formula & space group & case & functional & result \\
\hline
SrAuCuGe2 & I-4m2 & +0.75% biaxial strain in the (001) plane & PET-OMat-S (machine-learned potential) & total energy per atom referenced to zero strain 0.662 meV/atom; average of the two in-plane principal stresses (tension taken as positive) 0.709 GPa \\
rock-salt ZnO & Fm-3m & +1% uniaxial strain along [001] & LDA & total energy per atom referenced to zero strain 0.445 meV/atom; tension-positive uniaxial stress 1.511 GPa \\